Calculated properties

compound & symmetry & system & functional & remark & result \\
\hline
LuZnAl & Imma & on the lattice of LaZnAl & r²SCAN+SOC & doubtful: the average over energy may be far from the value at the Fermi level itself, and can even change the other way & density of states within about 0.2 eV of the Fermi energy 0.619 states/eV per atom \\
hexagonal Zr$_4$AlC$_2$As & P$\bar{6}$m2, hexagonal & - & HSE03 & - & density of states within about 0.2 eV of the Fermi energy 0.405 states/eV per atom \\
cubic YPdAg$_4$ & F$\bar{4}$3m, cubic & - & HSE & - & density of states within about 0.2 eV of the Fermi energy 0.591 states/eV per atom \\
RePt3 & I4/mmm & - & HISS & - & density of states within about 0.2 eV of the Fermi energy 0.459 states/eV per atom; mean Fermi velocity ⟨v$_F$⟩ 7.443 10⁵ m/s; Hill-averaged shear modulus G$_H$ 164.0 GPa; aggregate Young's modulus Y (VRH) 424.9 GPa; C$_{11}$ 499.8 GPa; C$_{12}$ 284.2 GPa \\